Q: What does HSE06 on r²SCAN geometries give for tantalum-doped Ga2O3 in the α (R-3c) phase (Ta on 6.25% of Ga sites, 2.6×10²¹ Ta atoms per cm³) (periodically doped with neutral impurities, r2SCAN cell parameters from before doping, excluding SOC) (remark: this method missed its lab check; dopant states pin the Fermi level, so the carrier count is an estimate)?
A: The optical effective mass (undoped host with as many electrons in rigid bands) is 0.314 m_e and the unscreened plasma energy (undoped host with as many electrons in rigid bands) is 1.01 eV.

Q: What does LAK on r²SCAN geometries give for AlSb (F-43m) with Mg on 1.56% of the Al sites (2.7×10²⁰ cm⁻³) (periodic array of neutral dopants, at the undoped r2SCAN+rVV10 lattice, no spin-orbit coupling) (remark: the same calculation in HSE06 missed its lab check)?
A: The optical effective mass (undoped host with as many holes in rigid bands) is 0.405 m_e and the unscreened plasma energy (undoped host with as many holes in rigid bands) is 0.954 eV.

Q: What does TASK on r²SCAN geometries give for heavily carbon-doped GaAlAs2 (P-4m2) with 6.25% arsenic-site substitution (1.4×10²¹ cm⁻³) (neutral dopants arranged periodically in an ordered alloy, fixed undoped r2SCAN cell, without spin-orbit interaction) (remark: the same calculation in HSE06 missed its lab check)?
A: The optical effective mass (undoped host with as many holes in rigid bands) is 0.503 m_e and the unscreened plasma energy (undoped host with as many holes in rigid bands) is 1.94 eV.

Q: What does r²SCAN give for BAs (F-43m) with a substitutional zinc concentration of 1.1×10²¹ cm⁻³ (3.12% of the boron sublattice) (periodically doped with neutral impurities, r2SCAN cell parameters from before doping, excluding SOC) (remark: the same calculation in HSE06 missed its lab check)?
A: The optical effective mass (undoped host with as many holes in rigid bands) is 0.347 m_e and the unscreened plasma energy (undoped host with as many holes in rigid bands) is 2.13 eV.

Q: What does HSE06 on r²SCAN geometries give for diamond (Fd-3m structure) in which arsenic substitutes for 1.56% of the carbon atoms (2.8×10²¹ impurities per cubic centimeter) (periodically doped with neutral impurities, r2SCAN cell parameters from before doping, excluding SOC) (remark: this method missed its lab check)?
A: The optical effective mass (undoped host with as many electrons in rigid bands) is 0.425 m_e and the unscreened plasma energy (undoped host with as many electrons in rigid bands) is 3.00 eV.

Task: estimate the r²SCAN result for BP (F-43m) with a substitutional germanium concentration of 2.7×10²¹ cm⁻³ (6.25% of the phosphorus sublattice) (periodically doped with neutral impurities, r2SCAN cell parameters from before doping, excluding SOC) (remark: the same calculation in HSE06 missed its lab check).
Answer: optical effective mass (undoped host with as many holes in rigid bands) 0.446 m_e and unscreened plasma energy (undoped host with as many holes in rigid bands) 2.88 eV